DFT results

In2Ga2STe3 (space group P3m1) by rVV10 → stiffness matrix element C44 8.01 GPa, VRH Poisson's ratio 0.284